Calculated properties

adsorbed O3 on Ir(111) with preadsorbed PF3 at 2.9 per nm², cell cross-section 1.03 nm^2; rev-vdW-DF2 (remark: a stray imaginary mode, so a lower structure may lie near; an adsorbed state may be short-lived; it may split as it lands); closest O(ads)–Ir(surf) contact 2.00 Å; r_max(O–O), adsorbate-internal bonds 1.47 Å